Simulation summary

Ni9Ge2Sb (P4/mmm) by r2SCAN -> Ni 3d PDOS at E_F (states/eV/Ni atom) 0.35, Ge 4s PDOS at E_F (states/eV/Ge atom) 0.004, Ge 4p PDOS at E_F (states/eV/Ge atom) 0.16, Sb 5s PDOS at E_F (states/eV/Sb atom) 0.007, Sb 5p PDOS at E_F (states/eV/Sb atom) 0.26
monoclinic C7H12O6 (P21, No. 4) by r²SCAN+rVV10 -> number of electrons in occupied 2p states per C atom 2.5, DOS-weighted average of E − E_VBM over occupied C 2p states -5.16 eV, number of electrons in occupied 1s states per H atom 0.6, DOS-weighted average of E − E_VBM over occupied H 1s states -5.28 eV, number of electrons in occupied 2p states per O atom 4.7, DOS-weighted average of E − E_VBM over occupied O 2p states -3.79 eV
Sc2PdGe (Fm-3m) by r2SCAN -> atomic volume 18.3 Å³/atom
monoclinic Al3ZnSr2 (Cm, No. 8) by r2SCAN -> minimum zinc–aluminum bond distance d_min 2.72 Å, shortest Al–Al bond length 2.76 Å, minimum strontium–aluminum bond distance d_min 3.23 Å, minimum strontium–zinc bond distance d_min 3.25 Å
monoclinic CeNa2Rb2O4 (C2/m, No. 12) by r2SCAN -> V_zz at the Rb nucleus -8.97 ×10²¹ V/m², asymmetry parameter η of the Rb EFG tensor 0.97, Rb quadrupolar coupling constant C_Q (absolute value) 29.0 MHz, highest NQR transition frequency for Rb 16.6 MHz, V_zz at the Na nucleus 1.68 ×10²¹ V/m², asymmetry parameter η of the Na EFG tensor 0.84
cubic Co4ZnMgS8 (F-43m, No. 216) by r2SCAN -> density of states effective mass for electrons 3.5 m_e, effective density of states in the conduction band at 300 K 1.6e+20 cm⁻³, energy difference between the first and second conduction bands 0.00 eV, hole effective mass 3.0 m_e, m_h* (DOS) 15 m_e, VB effective density of states at 300 K 1.4e+21 cm⁻³
hexagonal SnCuCe3S7 (P63, No. 173) by r2SCAN -> magnetisation μ_0M 0.13 T
orthorhombic Y4PTe3 (Cmmm, No. 65) by r²SCAN+rVV10 -> real dielectric function ε_1(633 nm) 1.7, ε_2 at 633 nm 4.8
orthorhombic NbHfB2 (Amm2, No. 38) by r2SCAN -> Im ε_inter at ħω = 0.5 eV 11, Im ε_inter at ħω = 0.75 eV 13, Im ε_inter at ħω = 1 eV 13, Im ε_inter at ħω = 1.25 eV 15, Im ε_inter at ħω = 1.5 eV 19, Im ε_inter at ħω = 2 eV 18
rhombohedral AlCuNiLa (R3m, No. 160) by r2SCAN -> D(E_F) 0.65 per eV per atom
monoclinic UCaSr2N4 (P2/m, No. 10) by r2SCAN -> atomic volume 16.3 Å³/atom
orthorhombic AuLi3I4 (Pmn21, No. 31) by r²SCAN+rVV10 -> minimum lithium–iodine bond distance d_min 2.73 Å, minimum gold–iodine bond distance d_min 2.74 Å
tetragonal Rh3NiLa2Sb4 (P-4m2, No. 115) by r2SCAN -> Ni quadrupolar coupling constant C_Q (absolute value) 1.05 MHz, highest NQR transition frequency for Ni 0.524 MHz
tetragonal AuIrSr2C (P4/mmm, No. 123) by r2SCAN -> C11 119 GPa, C12 26.1 GPa, C13 20.0 GPa, C33 372 GPa, C44 15.5 GPa, C66 26.8 GPa
TlCrSnBr6 (P312) by r²SCAN+U+rVV10 -> E_above_hull 74 meV atom⁻¹, density 4.71 g/cm^3, spin-orbit-corrected formation energy per atom -0.846 eV atom⁻¹
monoclinic AuLaBaSe3 (P21/m, No. 11) by r²SCAN+rVV10 -> V_zz at the Ba nucleus 3.25 ×10²¹ V/m², asymmetry parameter η of the Ba EFG tensor 0.37, Ba quadrupolar coupling constant C_Q (absolute value) 18.5 MHz, highest NQR transition frequency for Ba 9.48 MHz, V_zz at the La nucleus 2.77 ×10²¹ V/m², asymmetry parameter η of the La EFG tensor 0.88